4H-Ag in P63/mmc, started as P63/mmc
functional: MEAM (force field)
energy relative to the fcc structure: 2.32 meV/atom